Simulation summary

A vacancy of Si next to interstitial H in zinc-blende SiGe (space group F-43m) (an ordered alloy, net spin 2 μB at charge -1 and 1 μB at charge -2) was studied in HSE06 hybrid DFT (remark: the spin is unsure; such barriers missed their lab check, and real ones can be far lower), where its nonradiative electron capture barrier in the Marcus approximation, charge state -1 before capture equals 0.01 eV and its Marcus-theory energy barrier to hole capture, initial charge -2 equals 0.77 eV. Within HSE06 on r2SCAN geometries, an O atom (bonded to 2 Ga and 1 Zn at 1.84 to 1.97 Å) in a-GaZnO (Ga:Zn = 5:1) (defect-free, quenched sample 5) (remark: such values missed their lab check; a learned potential made the glass) is found to have a ¹⁷O C_Q of 5.73 MHz. Within optB88-vdW on rev-vdW-DF2 geometries, an ordered monolayer of the alcohol C4H10O (R-OH → RO* + H*, R = butyl, H* on a surface anion) on (-111) face of bare monoclinic ZrO2 (remark: not checked against measurements; a small difference, which magnifies errors; at one density or more, protons moved, so the layer isn't quite the equation's product) is found to have a reaction energy ΔEr per molecule inserted into the monolayer (from 2.25 to 4.51 molecules/nm², negative if downhill) of -1.5 eV. Within PBEsol on r2SCAN geometries, dissolved V in TaSi2 (space group P6222) (rich limits set by the pure elements or spontaneous vacancies, ignoring other compounds) (remark: the same calculation in r2SCAN missed its lab check; this route is in doubt) is found to have a Q (V_Ta mechanism, equilibrium, Ta-rich, from the most stable site) of 8.80 eV and an equilibrium activation energy for diffusion by the Ta vacancy mechanism, relative to its most stable site (Si-rich limit) of 7.06 eV. one extra Rb atom in porous carbon-doped silicon oxide (SiCOH) with two methyl groups for each three Si (charge +1, mean over cells) was studied in r2SCAN meta-GGA (remark: not checked against measurements; the glass is a bond-switching model), where its migration barrier over 10 Å from the lowest-energy site equals 0.57 eV. amorphous W4N with one W atom replaced by Li (mean over sites) was studied in r2SCAN meta-GGA (remark: not checked against measurements; a learned potential made the glass; some hops don't start from their lowest state; only 1 site gave a value; sites were chosen for an easy hop of the host's atom), where its E_bind to an adjacent W vacancy (> 0 for attraction) equals 0.65 eV, its migration barrier into a neighboring W vacancy equals 0.16 eV and its vacancy-hop activation energy relative to W self-diffusion (migration barrier difference minus binding energy) equals -1.20 eV. Within RPBE//rev-vdW-DF2, *CH3CH(CH3)OH → *CH3C(CH3)OH + *H on Mo(110) predosed with iodine to 5.3 atoms nm⁻² (1.12 nm² cell) (remark: the layer rearranges into a higher form than its reference, and a lower one may exist; the reactant is unbound in this method, so this means little) is found to have an energy barrier for the surface reaction from the adsorbed initial state of 2.12 eV. An In atom (bonded to 5 O; 3.02 Å from the defect) at interstitial H (charge -1; as a hydroxyl; nearest metals Zn at 2.3 Å, In at 2.5 Å, Zn at 2.5 Å, Zn at 2.7 Å and In at 3.0 Å) in a-InZnO (In:Zn = 1:1) was studied in r2SCAN meta-GGA (remark: not checked against measurements; a learned potential made the glass; it may ionize in a larger cell; metals trap two of the electrons, and in HSE06 such forms are almost never as stable as charge +1; includes a lasting rearrangement of the glass; without the cell's charged background, about 0.2 eV higher per unit of positive charge; with the core hole its sign may differ), where its initial-state In 1s core-level binding energy shift relative to the In average in the defect-free film equals -0.21 eV and its initial-state In 1s core-level binding energy shift relative to the same atom in the defect-free structure equals -0.20 eV. Within ωB97X-D3(BJ), the transition state for the gas-phase protolysis reaction GeCl3OH + H2O → GeCl2(OH)2 + HCl (singlet path) is found to have a magnitude of the imaginary vibrational frequency of 204 1/cm and a q_Hirshfeld (first reactant fragment) of -0.19 e. Within r2SCAN meta-GGA, a Ga atom (bonded to 4 O; 3.77 Å from the defect) at an O vacancy (charge 0; the missing O was bonded to 1 Ga and 3 Zn; nearest metals Zn at 1.2 Å, Ga at 1.4 Å, Zn at 3.0 Å, Zn at 3.2 Å and Ga at 3.2 Å) in a-InGaZnO (In:Ga:Zn = 1:3:2) (remark: such values missed their lab check; a learned potential made the glass; includes a lasting rearrangement of the glass) is found to have a gallium-71 quadrupolar coupling C_Q of -17.3 MHz and a quadrupolar asymmetry of 0.26. Within r2SCAN meta-GGA, nickel monoaluminide (space group Pm-3m, cubic) (under a constant hydrostatic pressure of 4 GPa, in shear on (110) along [001], other stresses relaxed, stress and strain counted from the hydrostatic state) (remark: past the first instability in r2SCAN) is found to have a minimum Ni–Al distance at maximum stress among atoms that are neighbors in the unstrained crystal of 2.33 Å, a max. Ni-Al interatomic distance at max. stress (zero-strain neighbor list) of 2.85 Å, a d_min(Ni–Ni) at peak stress (neighbor pairs of the unstrained lattice) of 2.71 Å, a maximum Ni-Ni distance at maximum stress among pairs that are neighbors at zero strain of 3.00 Å, a d_min(Al–Al) at peak stress (neighbor pairs of the unstrained lattice) of 2.71 Å and a maximum Al-Al distance at maximum stress among pairs that are neighbors at zero strain of 3.00 Å. Within r2SCAN+rVV10, a surface O atom (bonded to 3 Hf, and to Mg of the adsorbate; 1.8 Å below the adsorbate-free surface's top heavy atom) beside the adsorbed product of the step O-H* + MgCp2 → O-Mg(C5H5)* + CpH on hydroxylated (-111) surface of monoclinic HfO2 (2.3 terminal OH/nm², 2.3 bridging OH/nm², 2.3 H2O/nm²) (coverage 0.76 per nm²) (remark: the product may have lower forms) is found to have a smallest bonded O–Hf distance of 2.11 Å, a largest bonded O–Hf distance of 2.28 Å and a r(O_surf–Mg_ads) of 2.17 Å. V_Ge near the interface of Si0.5Ge0.5 grown pseudomorphically on Si(001) (7.7 Å into the Si0.5Ge0.5 from interface 1, at a site bonded to 3 Ge + 1 Si) was studied in HISS (remark: one site in one model; a nearby site is lower; a lower state of another sort isn't counted; the same calculation in HSE06 missed its lab check), where its 0/-1 trap level above the Si0.5Ge0.5 valence band edge equals 0.41 eV. An yttrium-for-titanium substitution (Y_Ti) in rutile titanium dioxide (net spin 1 μB at charge 0 and 0 μB at charge -1) was studied in DD-r2SCAN (remark: depends on the cell's size; such values missed their lab check), where its effective phonon energy ħΩ in charge state 0, along the 0/-1 configuration coordinate equals 33 meV, its structural relaxation energy of the q = -1 state from the atomic positions of the q = 0 state equals 1.38 eV, its Huang–Rhys factor in charge state -1, starting from the geometry of charge state 0 equals 33, its effective phonon energy ħΩ in charge state -1, along the 0/-1 configuration coordinate equals 36 meV and its emission bandwidth at 0 K for electron capture by a center of charge 0 equals 0.58 eV. A manganese-for-hafnium substitution (Mn_Hf) in zircon-type hafnium silicate (charge +2, spin 5/2, about Cs symmetry, nucleus: Si with 4 O at 1.60 to 1.66 Å, 2.64 Å from the atom with the most spin) was studied in HSE06 hybrid DFT, where its net unpaired spin inside the atomic Voronoi polyhedron equals 0.004 electrons, its Ns↑ − Ns↓ in the atom's PAW sphere equals 0.002 electrons, its Np↑ − Np↓ in the atom's PAW sphere equals 0.003 electrons and its atomic d spin population ρd (PAW sphere) equals 0.001 electrons. The tantalum interstitial (Ta_i) in niobium diboride (space group P6/mmm, hexagonal) was studied in PBEsol on r2SCAN geometries (remark: not checked against measurements), where its E_sol(Ta) vs. bulk Ta equals 11.46 eV. An O atom (bonded to 1 In and 2 Zn; to 1 In and 3 Zn without the defect; 2.77 Å from the defect) at interstitial H (charge -1; as H on metal; nearest metals Zn at 1.6 Å, In at 1.9 Å, Zn at 2.7 Å, Zn at 3.0 Å and Zn at 3.1 Å) in a-InZnO (In:Zn = 1:3) was studied in HSE06 on r2SCAN geometries (remark: such values missed their lab check; a learned potential made the glass; usually not the lowest form at this charge), where its ¹⁷O C_Q equals 4.75 MHz. A substitutional copper dopant (Cu_Ge) in germanium (at the measured lattice, charge -2, spin 1/2, about Cs symmetry, nucleus: Ge with 1 Cu at 2.30 Å and 3 Ge at 2.43 to 2.47 Å, 3.73 Å from the atom with the most spin, mean of 2 alike) was studied in HSE06 hybrid DFT (remark: probably depends on the cell's size; sensitive to the k-mesh; the isotropic part lacks core polarization), where its ⁷³Ge isotropic HF parameter a equals -21.4 MHz and its anisotropic ⁷³Ge hyperfine coupling constant b (A∥ = a + 2b) equals -2.37 MHz. Within ωB97M-V/SMD//B3LYP-D4, the reaction of Si(NH2)F2-N(SiH3)2 (Si3N4 cluster model) with two HF in water to break the Si–N bond (3 further explicit waters, etchant at 1 mol/L, its parts already together, an alternative to the lowest path found, associative path) (remark: this method missed its lab check; rough, as a constrained structure stands in for a saddle; ωB97M-V's Si-N barriers are far below those from measured etch rates) is found to have a Gibbs free energy barrier at 25 °C (largest rise from the reactants or any preceding minimum) of 41.6 kJ mol⁻¹. An O atom (bonded to 3 Ga; 2.62 Å from the defect) at an O vacancy holding one H (charge -1; as H on metal; the missing O was bonded to 3 Ga; nearest metals Ga at 2.0 Å, Ga at 2.2 Å, Ga at 2.2 Å, Ga at 3.4 Å and In at 3.5 Å) in a-InGaO (In:Ga = 1:5) was studied in r2SCAN meta-GGA (remark: not checked against measurements; a learned potential made the glass; it may ionize in a larger cell; metals trap two of the electrons, and in HSE06 such forms are almost never as stable as charge +1; without the cell's charged background, about 0.2 eV higher per unit of positive charge; with the core hole its sign may differ), where its initial-state O 1s core-level binding energy shift relative to the O average in the defect-free film equals 0.30 eV and its initial-state O 1s core-level binding energy shift relative to the same atom in the defect-free structure equals 0.22 eV. Within DD-r2SCAN, a magnesium–boron defect pair (Mg_Si–B_C) in 4H-silicon carbide (in its lowest form at each charge) (remark: not checked against measurements) is found to have a relaxation volume (charge state -2, electron reservoir at the VBM) of 12.6 Å³, a relaxation volume (charge state -2, electron reservoir at the CBM) of 11.6 Å³, a strain derivative of the defect formation energy, dE_f/dε, for biaxial tension in the (001) plane, q = -2, EF at the VBM of -370 meV/% and a dE_f/dε (uniaxial stress ∥ [100], tensile ε > 0, q = -2, EF = E_VBM) of -147 meV/%. Within r2SCAN+rVV10//rev-vdW-DF2, the reaction chd* → cyclo[CH2CHCHCHCHCH]* + H* on Ru(0001) precovered with 1.3 cod per nm² (1.59 nm² cell, chd: 1,3-cyclohexadiene, cod: 1,5-cyclooctadiene) (remark: the same calculation in rev-vdW-DF2 missed its lab check on clean surfaces' barriers; an adsorbed state may be short-lived; the top lies below the separated reactants or products) is found to have an energy barrier for the surface reaction from the adsorbed initial state of -0.02 eV. Within LAK on r2SCAN geometries, an O atom (bonded to 2 In and 1 Zn; 3.79 Å from the defect) at interstitial H (charge +1; as a hydroxyl; nearest metals In at 2.6 Å, Ga at 2.7 Å, In at 2.7 Å, In at 3.3 Å and In at 3.4 Å) in a-InGaZnO (In:Ga:Zn = 10:1:1) (remark: such values missed their lab check; a learned potential made the glass; includes a lasting rearrangement of the glass) is found to have a ¹⁷O C_Q of 4.29 MHz. Within PBEsol ΔSCF on r2SCAN+rVV10 geometries, an F atom (bonded to Cl; accepting an H bond from N; one of 3 alike) of intact adsorbed ClF3 on amorphous Si3N4 surface with 4.3 NH2 and 4.3 NH groups per nm² (coverage 0.86 per nm²) (remark: not checked against measurements; one small patch, and a learned potential made the glass; the surface is metastable, as it has a lower form; at best metastable, as a reacted form is lower; less sure, as electrons probably drifted into a level that the hole pulls down) is found to have a F 1s CLS relative to gas-phase ClF3 (F bonded to Cl, averaged over 3 atoms) of -4.85 eV. Within HSE06 on r2SCAN geometries, β-Ga2O3 (space group C2/m) doped with 1.6×10²¹ cm⁻³ Te (4.17% substitution on the Ga sublattice) (periodic array of neutral dopants, site beside 6 O, at the undoped r2SCAN lattice, site symmetry m, no spin-orbit coupling) (remark: not checked against measurements; another form is close in energy, and other methods may prefer it) is found to have a computed ⟨EIB⟩ − EV of the lowest majority-spin gap impurity band of 1.17 eV, a computed E_min(IB, majority spin) − E_VBM for the lowest in-gap impurity band of 0.90 eV, a computed lowest spin-majority gap impurity band, upper edge above the VBM of 1.25 eV, a filling fraction of the lowest in-gap impurity band in the majority spin channel of 100 %, a fraction on Te of the lowest majority-spin impurity band in the gap of 24 % and a Te neighbor projection of the lowest majority-spin in-gap impurity band of 62 %. Within r2SCAN+rVV10, a T-phase (P42/nmc) Hf0.5Zr0.5O2 (101) film with 5 layers of metal ions and vacuum on both sides (indexed on a 3.6 × 3.6 × 5.2 Å cell, Hf and Zr in alternate planes, with 4 HF taken up on each face per 45 Å² cell) (remark: not checked against measurements; it may have no barrier to the lower form; sensitive to the arrangement of H; only metastable) is found to have an average bond length of 3-fold coordinated F at the surface with the higher vacuum level of 2.31 Å and a Bader charge averaged over F atoms bound to 3 cations on the face of higher vacuum level of -0.78 e. The magnesium interstitial (Mg_i) in zinc oxide (charge +2, no free-carrier scattering, 1e20 defects/cm³) was studied in r2SCAN + T-matrix and Boltzmann transport (remark: this method missed its lab check on dopants that give free carriers; the defect's scattering is probably a little low; rough, as an atom is too loosely held to be harmonic), where its average inverse relaxation time for phonon-defect scattering at 1.5 THz (force-constant change ΔK only) equals 5.3 ns⁻¹, its average inverse relaxation time for phonon-defect scattering at 2 THz (force-constant change ΔK only) equals 19 ns⁻¹, its average inverse relaxation time for phonon-defect scattering at 3 THz (force-constant change ΔK only) equals 93 ns⁻¹ and its average inverse relaxation time for phonon-defect scattering at 4 THz (force-constant change ΔK only) equals 100 ns⁻¹. Within r2SCAN meta-GGA, an O atom (bonded to 4 Zn; 2.71 Å from the defect) at interstitial H (charge -1; as H on metal; nearest metals Zn at 1.6 Å, Zn at 1.7 Å, Zn at 2.3 Å, Zn at 2.5 Å and Ga at 2.9 Å) in amorphous Ga-Zn oxide (Ga:Zn = 1:2) (remark: not checked against measurements; a learned potential made the glass; usually not the lowest form at this charge; without the cell's charged background, about 0.2 eV higher per unit of positive charge; with the core hole its sign may differ) is found to have an initial-state O 1s core-level binding energy shift relative to the O average in the defect-free film of 0.12 eV and an initial-state O 1s core-level binding energy shift relative to the same atom in the defect-free structure of 0.23 eV. Within HSE06 hybrid DFT, an O atom (bonded to 3 Al at 1.80 to 1.88 Å; 2.5 Å from the defect's centre; 1.9 Å into the amorphous Al2O3 from the interface) at an O vacancy (charge 0; 1.0 Å into the amorphous Al2O3 from the interface) in a stack of amorphous Al2O3 on β-Ga2O3(-201) (remark: one small model of the interface; the glass has partly ordered) is found to have a ground-state O partial charge from intrinsic atomic orbitals of -0.90 e. inward H diffusion at the FM Co(0001) surface (the most weakly bound atom of an adsorbed layer of 14.7 H atoms/nm² (7 per cell), with the others left on the surface, from its most stable site up to 2.15 Å deep to that 2.15 to 4.3 Å deep, no tunneling) was studied in RPBE + harmonic transition-state theory on rescaled rev-vdW-DF2 geometries and vibrations (remark: not checked against measurements), where its log10 k (k in s⁻¹) at 200 °C equals 6.7, its log10 k (k in s⁻¹) at 300 °C equals 7.9 and its log10 k (k in s⁻¹) at 400 °C equals 8.7. a Ga vacancy holding 2 added H near the Al2SiO5-on-GaN(0001) interface (3.5 Å into the GaN from interface 1, the Ga face, (0001), of GaN against Al2SiO5) was studied in HSE06 hybrid DFT (remark: one site in one model; includes a wider rearrangement of the stack; a broken-symmetry spin state; not checked against measurements), where its E_bind(2 H) referenced to free atoms, positive for binding, q = +1 for both initial and final states equals 7.94 eV. The reaction Ge-Se + HCl → Ge-Cl + H-Se of one molecule with one Ge-Se bond in non-crystalline GeSe (at one 2.43 Å bond picked as typical, with the attacked Ge bonded to 2 Se and 1 Ge, and the leaving Se to 2 Ge at an angle of 104° to the bond) was studied in transition-state theory on r2SCAN+rVV10 (remark: not checked against measurements; a learned potential made the glass; the attacked bond doesn't fully break; no tunnelling or back reaction), where its lg A at 25 °C (prefactor A in s⁻¹, incl. ZPVE contribution) equals 13.9, its log₁₀ k (k in s⁻¹, from the reactant complex, 400 °C) equals 8.5, its decadic logarithm of the rate in s⁻¹, normalised per bond, with the dissolved molecules in equilibrium with 1 bar of gas at 400 °C equals -1.2, its lg A at 400 °C (prefactor A in s⁻¹, incl. ZPVE contribution) equals 13.3, its log₁₀ k (k in s⁻¹, from the reactant complex, 900 °C) equals 10.4 and its decadic logarithm of the rate in s⁻¹, normalised per bond, with the dissolved molecules in equilibrium with 1 bar of gas at 900 °C equals 1.8.